Calculated properties

compound & symmetry & theory & enthalpy of formation [eV/atom] & expt. \\
\hline
PbNb2O6 & Pbcn & r2SCAN & -2.6 & - \\
Ag$_{2}$O$_{4}$SnZn & P2/m & HSE06 & -1.0 & - \\
HfMg$_{2}$N$_{2}$ & P6$_{3}$mc & r2SCAN+rVV10 & -1.3 & - \\
Al$_{8}$Ba$_{15}$Bi$_{8}$O$_{48}$Sr & F-43m & r2SCANh & -2.4 & - \\
F$_{4}$LuRb & P2$_{1}$/c & r2SCAN & -3.9 & - \\
silicon disulfide & P4$_{2}$/nmc & HSE06 & -0.7 & SiS2 (Ibam): formation enthalpy -250.6 kJ/mol (298 K) \\
zinc-blende CdTe & F-43m & HSE06 & -0.6 & formation enthalpy -102.5 kJ/mol (ZnS type, 298 K) \\
Cu$_{2}$O$_{11}$Ta$_{4}$ & P2$_{1}$/c & r2SCAN+U & -2.7 & - \\
Co$_{3}$FeSi$_{4}$Y$_{2}$ & C222 & r2SCAN & -0.7 & - \\
B$_{6}$C$_{6}$Li$_{3}$Mg & P-31m & r2SCAN & -0.3 & - \\
Heusler PbPd$_{2}$Yb & - & r2SCAN & -0.7 & - \\
Ca2HgSi & Fm-3m & r2SCAN & -0.5 & - \\